Compound & Space group & Functional & Remark & Formation energy from the elements [eV atom⁻¹] \\
\hline
LaRh2Ge2 & #139 & DFT-r2SCAN & doubtful: it includes the strain energy of another functional's geometry & -1.0 \\
In2AlGaN3As & #38 & LAK & doubtful: the cell isn't fully relaxed & -0.2 \\